Calculated properties

TASK gives ReV2S2Se4 in P3m1 a total magnetic moment per atom of 0.3 μ_B/atom.

r2SCAN gives Co4Pt5Ni intermetallic in P2/m a total magnetic moment per atom of 1.1 μ_B/atom.

PBEsol+SOC predicts that NdGeSi in Cmcm has a total magnetic moment per atom of 1.1 μ_B/atom.

r2SCAN predicts that TaMnNiRh intermetallic in I-4m2 (uniaxially strained by +1.5% along [001], zero transverse strain) has a total magnetic moment per atom of 0.0 μ_B/atom.

HSE06 predicts that weberite-type Gd3NbO7 in C222_1 (shear strain of +4.5% between the [010] and [100] directions) has a total magnetic moment per atom of 1.9 μ_B/atom.

PBEsol predicts that GdSc2ZnN in P4/mmm (at 10 GPa) has a total magnetic moment per atom of 1.5 μ_B/atom.

PBEsol+SOC predicts that Eu2O2Se in P-3m1 has a total magnetic moment per atom of 2.4 μ_B/atom.

HSE06 predicts that titanium palladium nickel germanide (TiPdNi2Ge2) in P4mm has a total magnetic moment per atom of 0.3 μ_B/atom.